DFT results

Formula; Symmetry; Case; Functional; Density of states within about 0.4 eV of the Fermi energy [states/eV per atom]
Zr3TiTe8; C2/m; neutral Te vacancy (site 1 of 4), 24-atom cell; r2SCAN+SOC; 0.474